{"formula": "rhombohedral Ba2BiSbO6(11-20) with a tetragonal Bi2O2Se(103) overlayer", "xc": "r²SCAN+rVV10 with HSE06 band edges", "valence offset (film less substrate) [eV]": 0.51}
{"formula": "Zr substituting for Ti at the C54-TiSi2(311)/Si(111) interface", "case": "1.3×10¹⁴ cm⁻²", "xc": "r2SCAN", "remark": "an idealized interface; this method failed its lab check", "electron barrier [eV]": 0.29, "hole barrier [eV]": 0.49}
{"formula": "Pt(111)/ScPO4(100)", "xc": "r²SCAN+rVV10 with HSE06 band edges", "electron barrier [eV]": 2.84}
{"formula": "monoclinic SrAl4O7(100)/tetragonal MgH2(101) junction", "xc": "r²SCAN+rVV10", "work of separation [J/m²]": 1.10, "shortest distance across [Å]": 1.68, "interface dipole [eV]": -1.21}